the Ge_2O≡Ge• dangling bond with added OH, near the Al$_{2}$O$_{3}$/Ge(001) interface (0.2 Å into the Ge from interface 2, the lower (001) face of Ge against Al2O3) was studied in HISS (remark: one site in one model; shallow levels aren't counted; a lower structure may be missing; the passivant also bonds to other atoms), where its stable charge state throughout the Ge band gap equals 0.00 e.
oxygen vacancy near the SiO$_{2}$/Ge(001) interface (1.7 Å into the amorphous SiO2 from interface 2, at a site bonded to 2 Si) was studied in TASK (remark: one site in one model; shallow levels aren't counted), where its stable charge state throughout the Ge band gap equals 0.00 e.